Relaxed structures from a DFT study of Mg on Zr's site next to Y on Zr's site in ZrO2 (P21/c)

They can include metastable forms and reference structures, such as a clean host or a free molecule. Learned potentials proposed many of the starting structures, and made any amorphous part.

A periodic cell (MgO96YZr46, net moment 1 μB), relaxed in HSE06:
144
Lattice="-4.2653 -10.3944 -5.2491 4.2653 -10.3944 5.2491 -11.1837 5.1972 5.2491" pbc="T T T"
Zr -3.379 -10.158 -3.743
O -4.948 -9.078 -2.736
O -4.481 -11.741 -2.478
O -4.487 -6.554 -2.513
O -7.757 -9.512 -1.851
O -2.615 -9.48 -1.854
O -2.593 -14.684 -1.84
O -2.645 -4.301 -1.84
Zr -6.048 -10.603 -1.534
Zr -6.085 -5.466 -1.549
Zr -3.806 -13.221 -1.079
Zr -8.971 -8.03 -1.098
Zr -3.809 -8.015 -1.095
O -2.082 -17.284 -0.785
O -7.247 -12.09 -0.807
O -2.162 -12.064 -0.777
O -12.462 -6.854 -0.78
O -7.285 -6.892 -0.762
O -2.119 -6.881 -0.777
O -0.266 -9.079 -0.167
O -0.148 -19.445 -0.056
O -5.388 -14.335 -0.123
O -0.208 -14.318 -0.117
O -10.544 -9.116 -0.11
O -5.388 -9.132 -0.127
O -5.41 -3.965 -0.123
O -10.514 -3.927 -0.127
O -0.27 -3.912 -0.12
O -4.939 -11.659 0.127
O -10.096 -6.467 0.116
O -4.931 -6.461 0.117
O 0.093 -1.276 0.126
O -3.012 -3.398 0.666
O -3.057 -13.916 0.781
O -8.184 -8.719 0.758
O -3.064 -8.678 0.799
O -13.283 -3.522 0.78
O -8.178 -3.525 0.777
Zr -1.322 -17.987 1.086
Zr -6.5 -12.775 1.096
Zr -1.385 -12.772 1.084
Zr -11.668 -7.567 1.098
Zr -6.491 -7.577 1.102
Zr -1.33 -7.585 1.102
Zr -11.622 -2.377 1.106
Zr -6.504 -2.376 1.113
Zr -1.26 -2.432 1.2
Zr -4.269 -15.393 1.524
Zr 0.916 -15.38 1.516
Zr -9.406 -10.153 1.54
Zr -4.263 -10.176 1.517
Y 0.862 -10.189 1.54
Zr -9.407 -4.982 1.528
Zr -4.213 -4.96 1.513
Zr 0.933 -4.997 1.522
Zr -4.24 0.208 1.516
O -2.51 -0.904 1.75
O -2.566 -16.513 1.844
O -2.582 -11.286 1.827
O -12.869 -6.104 1.846
O -2.524 -6.065 1.817
O -7.692 -0.896 1.845
O -7.708 -11.296 1.854
O -7.743 -6.179 1.923
O -5.824 -14.257 2.498
O -0.713 -14.309 2.489
O -10.97 -9.032 2.514
O -5.823 -9.041 2.506
O -0.746 -9.035 2.549
O -10.95 -3.87 2.493
O -5.8 -3.864 2.492
O -0.65 -3.871 2.521
O -5.82 1.337 2.51
O -5.375 -11.726 2.748
O -10.517 -6.512 2.743
O -5.346 -6.503 2.722
O -0.191 -6.531 2.743
O -5.365 -1.328 2.74
O -5.37 -16.928 2.752
O -0.348 -11.81 2.771
O -10.491 -11.68 2.764
O -10.512 -1.33 2.752
O -8.618 -14.67 3.395
O -3.494 -14.696 3.404
O -3.518 -9.516 3.42
O -8.591 -9.4 3.395
O -8.598 -4.253 3.365
O -3.446 -4.263 3.358
O -8.643 0.942 3.415
O 1.711 -9.535 3.478
O 2.27 -12.203 3.614
Zr -6.942 -15.809 3.721
Zr -12.07 -10.606 3.734
Zr -6.937 -10.611 3.715
Zr -1.808 -10.601 3.731
Zr -12.097 -5.406 3.72
Zr -6.931 -5.4 3.728
Zr -1.756 -5.441 3.729
Zr -12.094 -0.23 3.735
Zr -6.935 -0.197 3.735
Zr 0.276 -13.293 4.095
Zr -4.691 -13.217 4.146
Zr 0.525 -8.091 4.137
Zr -4.665 -8 4.125
Zr -4.68 -2.812 4.141
Zr -9.907 2.44 4.133
Zr -9.825 -13.192 4.155
Zr -9.857 -7.978 4.18
Zr -9.818 -2.82 4.16
O -2.976 -6.902 4.44
O -8.133 -12.053 4.483
O -2.99 -12.1 4.478
O -8.131 -1.656 4.452
O -8.245 -6.681 4.731
O -6.262 -9.107 5.137
O -6.244 -3.934 5.116
O -1.106 -9.161 5.154
O -11.034 -6.521 5.317
O -5.773 -6.472 5.316
O -0.637 -11.697 5.363
O -10.937 -11.633 5.373
O -5.791 -11.644 5.373
O -0.669 -6.467 5.378
O -10.951 -1.249 5.368
O -5.785 -1.248 5.366
O -9.023 -8.736 6.013
O -3.935 -8.691 6.025
O -8.996 -3.488 5.979
O -3.919 -3.503 6.01
O -9.12 1.726 6.022
O 1.216 -8.682 6.061
Zr -7.238 -7.656 6.311
Zr -7.355 -2.372 6.342
Zr -2.216 -7.583 6.35
Zr -5.109 -10.184 6.799
Zr -5.143 -4.974 6.787
O -8.581 -11.306 7.108
O -3.432 -6.105 7.085
O -8.555 -0.88 7.083
O -8.918 -6.767 7.577
O -6.657 -3.807 7.742
O -6.703 -9.08 7.769
O -6.313 -6.507 7.889
Mg -7.635 -5.123 9.037

A periodic cell (MgO96YZr46, charge -1), relaxed in HSE06:
144
Lattice="-4.2653 -10.3944 -5.2491 4.2653 -10.3944 5.2491 -11.1837 5.1972 5.2491" pbc="T T T"
Zr -3.381 -10.188 -3.758
O -4.934 -9.062 -2.737
O -4.486 -6.542 -2.511
O -4.439 -11.695 -2.439
O -2.619 -4.334 -1.858
O -2.547 -14.668 -1.85
O -7.765 -9.467 -1.834
O -2.586 -9.473 -1.847
Zr -6.056 -10.603 -1.548
Zr -6.077 -5.443 -1.542
Zr -3.805 -13.218 -1.098
Zr -8.976 -8.019 -1.095
Zr -3.806 -8.025 -1.109
O -2.102 -17.26 -0.771
O -7.263 -12.078 -0.793
O -2.104 -12.08 -0.777
O -12.391 -6.904 -0.798
O -7.285 -6.869 -0.755
O -2.103 -6.899 -0.779
O -0.176 -3.992 -0.158
O -5.445 -3.937 -0.167
O -0.198 -19.456 -0.078
O -5.388 -14.318 -0.116
O -0.209 -14.304 -0.122
O -10.53 -9.136 -0.114
O -5.387 -9.122 -0.126
O -0.225 -9.126 -0.103
O -10.521 -3.933 -0.121
O -4.941 -11.66 0.138
O -10.077 -6.464 0.135
O -4.928 -6.456 0.114
O -3.123 -3.458 0.631
O -3.045 -13.907 0.772
O -8.187 -8.711 0.77
O -3.06 -8.694 0.788
O -13.3 -3.53 0.769
O -8.184 -3.527 0.772
Zr -1.324 -17.987 1.085
Zr -6.503 -12.773 1.098
Zr -1.367 -12.755 1.09
Zr -11.655 -7.576 1.108
Zr -6.491 -7.576 1.1
Zr -1.352 -7.573 1.096
Zr -11.635 -2.389 1.099
Zr -6.487 -2.384 1.093
Y -1.272 -2.423 1.122
Zr -4.259 -15.374 1.522
Zr 0.922 -15.389 1.511
Zr -9.403 -10.163 1.53
Zr -4.274 -10.175 1.519
Zr -9.4 -4.982 1.534
Zr 0.936 -4.993 1.522
Zr -4.235 -4.944 1.479
Zr -4.247 0.224 1.527
Zr 0.86 -10.15 1.606
O -2.56 -16.496 1.843
O -2.599 -11.303 1.84
O -12.832 -6.095 1.843
O -2.536 -6.065 1.813
O -2.556 -0.81 1.811
O -7.71 -11.297 1.856
O -7.742 -6.171 1.917
O -7.703 -0.92 1.852
O -5.825 -14.252 2.503
O -0.676 -14.267 2.48
O -10.959 -9.054 2.508
O -5.83 -9.051 2.507
O -0.704 -9.087 2.487
O -10.955 -3.874 2.514
O -5.81 -3.869 2.484
O -5.84 1.341 2.509
O -0.599 -3.934 2.566
O -0.318 -11.731 2.743
O -0.221 -6.564 2.745
O -5.367 -6.52 2.733
O -5.373 -1.332 2.745
O -5.361 -16.922 2.75
O -10.497 -11.711 2.753
O -5.381 -11.722 2.758
O -10.509 -6.524 2.775
O -10.505 -1.353 2.757
O -3.45 -4.249 3.347
O -8.618 -14.689 3.398
O -3.493 -14.677 3.394
O -3.508 -9.489 3.407
O -8.599 -9.414 3.39
O 1.665 -9.437 3.359
O -8.6 -4.26 3.371
O -8.638 0.91 3.409
Zr -6.936 -15.816 3.723
O 2.21 -12.039 3.714
Zr -12.065 -10.609 3.73
Zr -6.945 -10.611 3.731
Zr -1.822 -10.609 3.737
Zr -12.087 -5.409 3.73
Zr -6.932 -5.416 3.734
Zr -1.765 -5.414 3.718
Zr -12.069 -0.242 3.726
Zr -6.953 -0.218 3.733
Zr 0.377 -13.259 4.051
Zr -4.702 -13.217 4.149
Zr -4.689 -7.999 4.141
Zr 0.492 -8.035 4.145
Zr -4.681 -2.817 4.141
Zr -9.886 2.449 4.135
Zr -9.846 -13.229 4.154
Zr -9.839 -7.995 4.189
Zr -9.832 -2.844 4.165
O -2.994 -6.889 4.446
O -8.144 -12.07 4.475
O -3.014 -12.079 4.481
O -8.152 -1.699 4.491
O -8.233 -6.723 4.696
O -6.274 -9.106 5.144
O -1.119 -9.128 5.119
O -6.247 -3.941 5.114
O -5.799 -6.476 5.333
O -10.888 3.956 5.33
O -5.805 -11.651 5.378
O -0.653 -11.668 5.351
O -10.942 -11.639 5.366
O -10.964 -6.456 5.408
O -0.674 -6.446 5.373
O -10.942 -1.302 5.385
O -5.808 -1.271 5.377
O -9.026 -8.772 5.999
O -3.928 -8.702 6.024
O 1.205 -8.665 6.039
O -9.011 -3.638 6.008
O -3.921 -3.51 6.01
O -9.078 1.702 6.034
Zr -2.222 -7.576 6.343
Zr -7.315 -7.627 6.376
Zr -7.353 -2.4 6.362
Zr -5.116 -10.18 6.792
Zr -5.146 -4.995 6.785
O -8.577 -11.33 7.097
O -3.422 -6.1 7.081
O -8.579 -0.945 7.104
O -8.881 -6.525 7.543
O -6.665 -3.84 7.739
O -6.706 -9.094 7.755
O -6.251 -6.542 7.885
Mg -7.709 -5.201 8.996

A periodic cell (MgO96YZr46, charge -3), relaxed in HSE06:
144
Lattice="-4.2653 -10.3944 -5.2491 4.2653 -10.3944 5.2491 -11.1837 5.1972 5.2491" pbc="T T T"
Zr -3.363 -10.207 -3.745
O -4.881 -9.143 -2.654
O -4.488 -11.742 -2.47
O -4.428 -6.503 -2.446
O -2.6 -14.67 -1.848
O -7.758 -9.496 -1.825
O -2.553 -9.482 -1.83
O -2.597 -4.311 -1.834
Zr -6.04 -10.613 -1.517
Zr -6.036 -5.399 -1.534
Zr -3.812 -13.216 -1.104
Zr -8.95 -8.015 -1.098
Zr -3.799 -8.029 -1.1
O -2.139 -17.258 -0.874
O -7.263 -12.105 -0.785
O -2.108 -12.085 -0.787
O -12.378 -6.911 -0.799
O -7.242 -6.902 -0.791
O -2.086 -6.908 -0.788
O -0.133 -19.625 -0.127
O -5.39 -14.31 -0.132
O -0.255 -14.316 -0.121
O -10.518 -9.136 -0.123
O -5.392 -9.122 -0.093
O -0.217 -9.13 -0.117
O -0.225 -3.962 -0.12
O -10.519 -3.942 -0.115
O -5.375 -3.917 -0.115
O -4.937 -11.649 0.135
O -10.058 -6.464 0.125
O -4.924 -6.459 0.138
O -3.066 -13.859 0.798
O -8.204 -8.681 0.802
O -3.058 -8.693 0.797
O -13.315 -3.509 0.801
O -8.208 -3.475 0.818
O -3.046 -3.502 0.799
Y -1.325 -18.038 1.09
Zr -6.508 -12.784 1.099
Zr -1.337 -12.768 1.102
Zr -11.642 -7.584 1.093
Zr -6.488 -7.573 1.101
Zr -1.337 -7.578 1.1
Zr -11.649 -2.382 1.096
Zr -6.486 -2.38 1.095
Zr -1.33 -2.341 1.067
Zr -4.235 -15.37 1.541
Zr 0.885 -15.386 1.519
Zr -9.407 -10.181 1.531
Zr -4.266 -10.172 1.537
Zr -9.402 -4.98 1.53
Zr -4.253 -4.969 1.516
Zr 0.907 -4.965 1.517
Zr -4.268 0.219 1.519
Zr 0.939 -10.171 1.562
O -7.69 -11.28 1.829
O -2.562 -11.29 1.835
O -12.803 -6.096 1.841
O -7.684 -6.077 1.824
O -2.554 -6.097 1.83
O -7.688 -0.873 1.818
O -2.559 -16.391 1.874
O -2.549 -0.886 1.853
O -5.825 -14.25 2.51
O -0.663 -14.246 2.497
O -5.838 -9.055 2.513
O -0.728 -9.059 2.493
O -10.96 -9.049 2.503
O -10.954 -3.858 2.507
O -5.826 -3.869 2.502
O -0.672 -3.87 2.499
O -5.829 1.339 2.507
O -10.506 -11.716 2.728
O -0.227 -11.721 2.745
O -5.368 -6.535 2.749
O -0.228 -6.528 2.727
O -5.355 -16.929 2.75
O -5.373 -11.726 2.755
O -10.487 -6.529 2.752
O -10.507 -1.331 2.75
O -5.384 -1.349 2.751
O -8.617 -14.702 3.417
O -8.649 -9.513 3.423
O -3.522 -9.509 3.423
O 1.607 -9.474 3.39
O -8.644 -4.317 3.427
O -3.498 -4.305 3.415
O -8.654 0.901 3.416
O -3.505 -14.673 3.456
Zr -6.932 -15.815 3.717
Zr -12.082 -10.633 3.724
Zr -6.947 -10.624 3.74
Zr -1.79 -10.609 3.72
Zr -12.071 -5.417 3.732
Zr -6.935 -5.425 3.729
Zr -1.78 -5.413 3.716
Zr -12.079 -0.219 3.724
Zr -6.954 -0.21 3.718
Zr 0.459 -8.044 4.124
Zr -9.89 2.44 4.15
Zr -9.88 -13.26 4.158
Zr -4.702 -13.203 4.162
Zr 0.537 -13.171 4.16
Zr -9.845 -8.019 4.163
Zr -4.71 -8.015 4.161
Zr -9.839 -2.818 4.156
Zr -4.698 -2.826 4.159
O -8.113 -12.125 4.449
O -8.122 -6.927 4.435
O -3 -6.898 4.448
O -8.123 -1.713 4.432
O -2.992 -12.093 4.466
O 2.198 -12.113 4.477
O -6.266 -9.142 5.135
O -1.202 -9.133 5.11
O -6.269 -3.94 5.118
O -10.877 -11.619 5.309
O -5.8 -11.657 5.382
O -0.657 -11.652 5.37
O -10.959 -6.47 5.368
O -5.815 -6.46 5.363
O -0.685 -6.432 5.37
O -10.942 -1.274 5.37
O -5.801 -1.263 5.367
O -10.836 3.804 5.493
O -9.095 -8.7 6.041
O -3.951 -8.669 6.048
O 1.077 -8.703 6.015
O -9.076 -3.473 6.032
O -3.944 -3.496 6.044
O -9.049 1.678 6.029
Zr -2.223 -7.569 6.337
Zr -7.394 -7.54 6.389
Zr -7.361 -2.38 6.357
Zr -5.144 -10.157 6.787
Zr -5.176 -4.997 6.814
O -8.593 -6.1 7.024
O -8.567 -11.288 7.077
O -3.413 -6.083 7.077
O -8.559 -0.875 7.053
O -6.667 -3.814 7.723
O -6.725 -9.059 7.761
O -6.206 -6.534 7.974
Mg -7.873 -5.351 8.898

A periodic cell (MgO96YZr46, net moment 1 μB), relaxed in DD-r2SCAN (20.6% exact exchange):
144
Lattice="-4.2734 -10.3983 -5.2344 4.2734 -10.3983 5.2344 -11.1317 5.1992 5.2344" pbc="T T T"
Zr -3.387 -10.167 -3.733
O -4.952 -9.078 -2.724
O -4.472 -11.745 -2.479
O -4.476 -6.557 -2.51
O -2.611 -14.714 -1.815
O -7.757 -9.535 -1.83
O -2.632 -9.506 -1.828
O -2.654 -4.313 -1.822
Zr -6.036 -10.602 -1.529
Zr -6.072 -5.462 -1.544
Zr -3.804 -13.221 -1.077
Zr -8.952 -8.029 -1.097
Zr -3.803 -8.012 -1.092
O -2.063 -17.314 -0.803
O -7.215 -12.116 -0.823
O -2.144 -12.093 -0.795
O -12.414 -6.878 -0.795
O -7.252 -6.915 -0.779
O -2.102 -6.903 -0.791
O -0.271 -9.087 -0.159
O -0.156 -19.457 -0.053
O -5.382 -14.345 -0.117
O -0.217 -14.325 -0.111
O -10.523 -9.121 -0.104
O -5.38 -9.138 -0.121
O -5.402 -3.968 -0.116
O -10.494 -3.931 -0.121
O -0.277 -3.915 -0.116
O -4.918 -11.662 0.12
O -10.06 -6.469 0.111
O -4.911 -6.461 0.112
O -3.011 -3.39 0.679
O -3.066 -13.897 0.799
O -8.171 -8.705 0.768
O -3.069 -8.659 0.818
O -13.26 -3.501 0.798
O -8.167 -3.509 0.79
Zr -1.315 -17.999 1.084
Zr -6.477 -12.786 1.094
Zr -1.377 -12.782 1.083
Zr -11.631 -7.574 1.097
Zr -6.467 -7.586 1.098
Zr -1.32 -7.596 1.1
Zr -11.585 -2.383 1.103
Zr -6.482 -2.383 1.112
Zr -1.255 -2.434 1.193
Zr -4.253 -15.404 1.518
Zr 0.917 -15.391 1.512
Zr -9.375 -10.161 1.534
Zr -4.246 -10.185 1.512
Y 0.874 -10.205 1.539
Zr -9.378 -4.989 1.524
Zr -4.196 -4.969 1.509
Zr 0.933 -5.004 1.518
Zr -4.225 0.202 1.511
O -2.486 -0.887 1.73
O -2.534 -16.496 1.819
O -7.665 -11.281 1.832
O -2.551 -11.267 1.802
O -12.81 -6.083 1.822
O -2.493 -6.048 1.795
O -7.648 -0.874 1.82
O -7.705 -6.17 1.908
O -5.805 -14.261 2.496
O -0.708 -14.313 2.488
O -10.936 -9.034 2.514
O -5.803 -9.043 2.503
O -0.734 -9.04 2.546
O -10.918 -3.87 2.492
O -5.782 -3.865 2.491
O -0.647 -3.869 2.518
O -5.801 1.339 2.508
O -5.338 -16.937 2.737
O -5.343 -11.733 2.734
O -10.472 -6.517 2.733
O -5.315 -6.507 2.711
O -0.172 -6.538 2.729
O -10.464 -1.332 2.739
O -5.333 -1.332 2.728
O -0.333 -11.818 2.762
O -10.444 -11.688 2.751
O -8.597 -14.696 3.404
O -3.488 -14.724 3.413
O -3.513 -9.544 3.431
O -8.561 -9.412 3.396
O -8.575 -4.27 3.37
O -3.439 -4.286 3.367
O -8.621 0.921 3.424
O 1.711 -9.564 3.489
O 2.288 -12.219 3.631
Zr -6.906 -15.81 3.711
Zr -12.022 -10.605 3.723
Zr -6.901 -10.611 3.704
Zr -1.788 -10.603 3.721
Zr -12.049 -5.404 3.713
Zr -6.897 -5.397 3.719
Zr -1.735 -5.44 3.718
Zr -12.045 -0.225 3.725
Zr -6.901 -0.193 3.725
Zr 0.29 -13.293 4.087
Zr -9.787 -13.194 4.143
Zr -4.664 -13.218 4.133
Zr 0.538 -8.093 4.125
Zr -4.636 -8 4.113
Zr -9.777 -2.815 4.148
Zr -4.653 -2.808 4.13
Zr -9.864 2.446 4.122
Zr -9.816 -7.977 4.17
O -2.949 -12.13 4.446
O -2.934 -6.927 4.409
O -8.073 -1.681 4.42
O -8.081 -12.076 4.454
O -8.207 -6.68 4.725
O -1.091 -9.166 5.144
O -6.231 -9.113 5.125
O -6.214 -3.937 5.108
O -0.612 -11.699 5.346
O -10.979 -6.524 5.303
O -5.733 -6.474 5.299
O -10.893 -1.247 5.347
O -5.741 -1.246 5.347
O -10.88 -11.636 5.353
O -5.746 -11.648 5.353
O -0.637 -6.47 5.355
O -11.031 3.925 5.352
O -8.985 -8.728 6.006
O -3.917 -8.672 6.026
O -8.964 -3.468 5.982
O -3.902 -3.484 6.013
O -9.09 1.75 6.027
O 1.218 -8.663 6.063
Zr -7.198 -7.662 6.298
Zr -2.184 -7.591 6.332
Zr -7.308 -2.377 6.327
Zr -5.071 -10.192 6.778
Zr -5.106 -4.98 6.769
O -3.382 -6.088 7.047
O -8.486 -0.856 7.043
O -8.516 -11.292 7.073
O -8.861 -6.779 7.58
O -6.619 -3.81 7.727
O -6.66 -9.081 7.752
O -6.266 -6.507 7.869
Mg -7.58 -5.128 9.021

A periodic cell (MgO96YZr46, charge -1), relaxed in DD-r2SCAN (20.6% exact exchange):
144
Lattice="-4.2734 -10.3983 -5.2344 4.2734 -10.3983 5.2344 -11.1317 5.1992 5.2344" pbc="T T T"
Zr -3.383 -10.196 -3.751
O -4.933 -9.062 -2.725
O -4.47 -6.546 -2.512
O -4.424 -11.699 -2.444
O -2.559 -14.696 -1.828
O -7.763 -9.496 -1.813
O -2.596 -9.497 -1.824
O -2.624 -4.347 -1.84
Zr -6.038 -10.603 -1.546
Zr -6.058 -5.439 -1.541
Zr -3.796 -13.218 -1.1
Zr -8.952 -8.019 -1.095
Zr -3.797 -8.022 -1.108
O -2.08 -17.288 -0.788
O -7.224 -12.105 -0.812
O -2.08 -12.108 -0.797
O -12.338 -6.929 -0.816
O -7.246 -6.893 -0.776
O -2.081 -6.922 -0.796
O -0.176 -3.996 -0.157
O -5.431 -3.942 -0.163
O -0.201 -19.468 -0.077
O -5.375 -14.326 -0.113
O -0.212 -14.311 -0.118
O -10.504 -9.142 -0.11
O -5.374 -9.129 -0.124
O -0.226 -9.132 -0.098
O -10.495 -3.937 -0.118
O -4.914 -11.663 0.128
O -10.036 -6.466 0.127
O -4.902 -6.457 0.105
O -3.12 -3.444 0.643
O -3.046 -13.889 0.786
O -8.17 -8.696 0.779
O -3.059 -8.674 0.804
O -13.272 -3.51 0.783
O -8.166 -3.512 0.781
Zr -1.312 -18 1.081
Zr -6.474 -12.783 1.092
Zr -1.354 -12.766 1.086
Zr -11.612 -7.584 1.104
Zr -6.463 -7.585 1.093
Zr -1.338 -7.582 1.092
Zr -11.593 -2.394 1.094
Zr -6.46 -2.391 1.089
Y -1.262 -2.422 1.11
Zr -4.238 -15.385 1.513
Zr 0.927 -15.4 1.505
Zr -9.366 -10.171 1.522
Zr -4.253 -10.185 1.512
Zr -9.365 -4.989 1.527
Zr -4.213 -4.953 1.474
Zr 0.939 -5 1.515
Zr -4.227 0.218 1.519
Zr 0.87 -10.162 1.604
O -2.523 -16.479 1.815
O -7.661 -11.281 1.83
O -2.562 -11.284 1.812
O -12.769 -6.075 1.817
O -2.5 -6.048 1.787
O -7.654 -0.901 1.826
O -2.522 -0.788 1.786
O -7.696 -6.159 1.894
O -5.801 -14.257 2.498
O -0.667 -14.271 2.477
O -10.921 -9.057 2.505
O -5.806 -9.052 2.501
O -0.69 -9.089 2.485
O -10.917 -3.874 2.51
O -5.787 -3.87 2.48
O -5.817 1.343 2.504
O -0.59 -3.932 2.558
O -5.324 -16.931 2.733
O -10.445 -11.718 2.738
O -5.344 -11.728 2.741
O -0.296 -11.738 2.732
O -0.197 -6.568 2.73
O -5.329 -6.524 2.717
O -10.452 -1.355 2.741
O -5.336 -1.336 2.73
O -10.458 -6.528 2.76
O -8.59 -14.714 3.405
O -3.481 -14.704 3.398
O -3.498 -9.517 3.414
O 1.67 -9.462 3.367
O -8.567 -9.431 3.39
O -8.569 -4.275 3.369
O -3.438 -4.273 3.354
O -8.609 0.89 3.413
Zr -6.896 -15.818 3.71
O 2.235 -12.056 3.715
Zr -12.011 -10.61 3.718
Zr -6.904 -10.611 3.718
Zr -1.797 -10.609 3.726
Zr -12.034 -5.406 3.719
Zr -6.891 -5.412 3.72
Zr -1.74 -5.411 3.705
Zr -12.015 -0.238 3.714
Zr -6.912 -0.214 3.721
Zr 0.395 -13.259 4.043
Zr -9.802 -13.231 4.14
Zr -4.669 -13.218 4.133
Zr -4.656 -7.999 4.125
Zr 0.51 -8.035 4.132
Zr -4.65 -2.814 4.127
Zr -9.835 2.452 4.119
Zr -9.793 -7.993 4.176
Zr -9.785 -2.841 4.15
O -8.086 -12.093 4.443
O -2.968 -12.107 4.446
O -2.948 -6.914 4.412
O -8.093 -1.718 4.461
O -8.184 -6.729 4.675
O -6.238 -9.112 5.129
O -1.099 -9.134 5.108
O -6.211 -3.944 5.103
O -0.622 -11.671 5.33
O -10.879 -11.642 5.343
O -5.752 -6.477 5.312
O -0.639 -6.448 5.349
O -10.826 3.962 5.304
O -5.756 -11.654 5.354
O -10.901 -6.458 5.39
O -10.878 -1.302 5.363
O -5.759 -1.27 5.354
O -8.983 -8.762 5.992
O -3.904 -8.685 6.022
O 1.21 -8.645 6.041
O -8.964 -3.631 6.001
O -3.898 -3.491 6.009
O -9.039 1.722 6.034
Zr -2.185 -7.583 6.323
Zr -7.302 -2.406 6.343
Zr -7.266 -7.632 6.358
Zr -5.073 -10.189 6.769
Zr -5.103 -5.002 6.765
O -3.366 -6.082 7.041
O -8.507 -11.314 7.06
O -8.51 -0.929 7.065
O -8.813 -6.526 7.528
O -6.657 -9.096 7.734
O -6.621 -3.843 7.722
O -6.193 -6.545 7.86
Mg -7.65 -5.204 8.975

A periodic cell (MgO96YZr46, charge -3), relaxed in DD-r2SCAN (20.6% exact exchange):
144
Lattice="-4.2734 -10.3983 -5.2344 4.2734 -10.3983 5.2344 -11.1317 5.1992 5.2344" pbc="T T T"
Zr -3.37 -10.215 -3.736
O -4.883 -9.144 -2.643
O -4.476 -11.747 -2.471
O -4.416 -6.508 -2.448
O -2.617 -14.703 -1.821
O -7.762 -9.528 -1.798
O -2.569 -9.512 -1.803
O -2.612 -4.337 -1.807
Zr -6.027 -10.613 -1.514
Zr -6.022 -5.396 -1.531
Zr -3.806 -13.215 -1.101
Zr -8.929 -8.014 -1.098
Zr -3.793 -8.027 -1.098
O -2.114 -17.295 -0.897
O -7.226 -12.136 -0.805
O -2.085 -12.116 -0.808
O -12.327 -6.94 -0.82
O -7.203 -6.933 -0.815
O -2.064 -6.936 -0.809
O -0.139 -19.637 -0.125
O -5.38 -14.319 -0.126
O -0.259 -14.325 -0.115
O -10.493 -9.143 -0.118
O -5.383 -9.13 -0.087
O -0.223 -9.136 -0.112
O -0.229 -3.965 -0.114
O -10.496 -3.946 -0.11
O -5.366 -3.923 -0.11
O -4.914 -11.652 0.126
O -10.02 -6.464 0.115
O -4.9 -6.46 0.129
O -3.073 -13.837 0.817
O -8.194 -8.659 0.82
O -3.062 -8.672 0.815
O -13.293 -3.484 0.82
O -8.198 -3.451 0.836
O -3.05 -3.476 0.816
Y -1.316 -18.05 1.087
Zr -6.482 -12.795 1.095
Zr -1.326 -12.779 1.097
Zr -11.601 -7.592 1.089
Zr -6.463 -7.581 1.096
Zr -1.326 -7.587 1.095
Zr -11.609 -2.388 1.091
Zr -6.46 -2.387 1.091
Zr -1.318 -2.345 1.061
Zr -4.217 -15.382 1.532
Zr 0.889 -15.397 1.514
Zr -9.374 -10.19 1.525
Zr -4.248 -10.182 1.531
Zr -9.369 -4.987 1.523
Zr -4.234 -4.976 1.51
Zr 0.91 -4.974 1.512
Zr -4.25 0.213 1.513
Zr 0.945 -10.181 1.557
O -2.52 -16.367 1.841
O -7.641 -11.26 1.8
O -2.529 -11.27 1.807
O -12.741 -6.074 1.812
O -7.635 -6.054 1.794
O -2.52 -6.074 1.801
O -2.517 -0.862 1.825
O -7.639 -0.85 1.79
O -5.804 -14.254 2.507
O -0.655 -14.248 2.497
O -10.925 -9.051 2.502
O -5.818 -9.056 2.512
O -0.721 -9.059 2.491
O -10.919 -3.859 2.505
O -5.806 -3.869 2.5
O -0.665 -3.867 2.496
O -5.81 1.34 2.505
O -5.32 -16.938 2.732
O -10.457 -11.725 2.713
O -5.339 -11.734 2.739
O -0.207 -11.728 2.728
O -10.437 -6.536 2.735
O -5.333 -6.54 2.734
O -0.207 -6.533 2.712
O -5.348 -1.352 2.735
O -10.457 -1.335 2.734
O -8.593 -14.731 3.426
O -8.628 -9.543 3.433
O -3.515 -9.538 3.433
O 1.6 -9.509 3.403
O -8.623 -4.347 3.439
O -3.49 -4.331 3.424
O -8.63 0.875 3.426
O -3.501 -14.71 3.469
Zr -6.895 -15.817 3.705
Zr -12.029 -10.632 3.712
Zr -6.911 -10.624 3.728
Zr -1.768 -10.609 3.707
Zr -12.018 -5.414 3.72
Zr -6.898 -5.423 3.718
Zr -1.757 -5.411 3.703
Zr -12.027 -0.215 3.713
Zr -6.916 -0.207 3.707
Zr -9.838 -13.262 4.144
Zr -4.673 -13.205 4.148
Zr 0.552 -13.17 4.145
Zr -9.8 -8.017 4.149
Zr -4.68 -8.014 4.148
Zr 0.476 -8.044 4.112
Zr -9.795 -2.814 4.142
Zr -4.669 -2.824 4.145
Zr -9.843 2.443 4.136
O -8.056 -12.154 4.414
O -2.948 -12.125 4.429
O 2.231 -12.138 4.437
O -8.06 -6.958 4.398
O -2.955 -6.925 4.413
O -8.063 -1.742 4.396
O -6.235 -9.148 5.126
O -1.184 -9.142 5.1
O -6.237 -3.944 5.11
O -0.626 -11.656 5.346
O -10.818 -11.622 5.289
O -10.898 -6.471 5.346
O -5.768 -6.461 5.342
O -0.654 -6.434 5.345
O -10.882 -1.272 5.347
O -5.755 -1.263 5.344
O -5.755 -11.659 5.358
O -10.776 3.809 5.468
O -9.061 -8.677 6.045
O 1.073 -8.673 6.025
O -3.925 -3.474 6.046
O -9.047 -3.445 6.037
O -9.014 1.701 6.033
O -3.932 -8.65 6.05
Zr -2.189 -7.577 6.317
Zr -7.314 -2.388 6.34
Zr -7.344 -7.55 6.37
Zr -5.102 -10.168 6.765
Zr -5.137 -5.004 6.794
O -8.495 -11.266 7.035
O -8.515 -6.071 6.977
O -3.36 -6.063 7.035
O -8.487 -0.85 7.01
O -6.68 -9.061 7.744
O -6.628 -3.818 7.708
O -6.153 -6.54 7.948
Mg -7.811 -5.35 8.87
